Compound	System	Theory	Result
complex of Rh(C$_{2}$H$_{5}$)$_{2}$Cl with Zn(C$_{2}$H$_{5}$)Cl formed when Rh(C$_{2}$H$_{5}$)Cl$_{2}$ and Zn(C$_{2}$H$_{5}$)$_{2}$ exchange ligands in the gas phase	singlet	ωB97X-D3(BJ)	Rh-C distance (additional bond between the two reactants) 2.24 Å; Rh-C Mayer bond order (additional bond between the two reactants) 0.29; Rh-H distance (additional bond between the two reactants) 1.76 Å; Rh-H Mayer bond order (additional bond between the two reactants) 0.33; Cl-Zn distance (additional bond between the two reactants) 2.37 Å; Cl-Zn Mayer bond order (additional bond between the two reactants) 0.44
reactant complex of the gas-phase ligand exchange Rh(EtCp)(CO)2 + Al(CH3)3 → Rh(CH3)(CO)2 + Al(EtCp)(CH3)2	singlet	ωB97X-D3(BJ)	Rh-C distance (bond that the reaction breaks) 2.21 Å; Rh-C Mayer bond order (bond that the reaction breaks) 1.84; Al-C distance (bond that the reaction breaks) 1.98 Å; Al-C Mayer bond order (bond that the reaction breaks) 1.06; Rh-C distance (bond that the reaction forms) 3.65 Å; Rh-C Mayer bond order (bond that the reaction forms) 0.00